Calculated properties

Formula	Case	Method	Remark	Mean effective coordination number CN_eff for cation plane 1 from the top surface and its counterpart from the bottom surface	Mean effective coordination number CN_eff for cation plane 2 from the top surface and its counterpart from the bottom surface	Mean effective coordination number CN_eff for cation plane 3 from the top surface and its counterpart from the bottom surface
unsupported (111) nanosheet comprising 5 cationic layers of m-HfO2 (P21/c)	NH3 adsorbed on both faces, 1 per 49 Å² on each	r²SCAN+rVV10	not checked against measurements	5.9	6.7	6.8